DFT results

| Crystal | Case | Method | Remark | Mean formation energy per adsorbate (0.8 per nm², against CH4(g) and H2(g)) [eV] | Mean formation energy per adsorbate (4.1 per nm², against CH4(g) and H2(g)) [eV] |
|---|---|---|---|---|---|
| CH adsorbates on η2-CuAl(001) with Al/Cu termination, b < c < a axis convention | surface cell area 1.23 nm² | optB88-vdW//rev-vdW-DF2 | not checked against measurements | 1.30 | 1.36 |